crystal, symmetry, system, method, remark, e²qQ/h of ⁴⁷Ti [MHz], asymmetry parameter of the electric-field-gradient (EFG) tensor
rutile TiO2, P42/mnm, "Co on Ti's site, charge 0, spin 1/2, about C1 symmetry, nucleus: Ti with 6 O at 1.88 to 2.01 Å, 3.5 Å from the atom with the most spin", HSE06, "not checked against measurements; a lower, rearranged state exists", -22.3, 0.05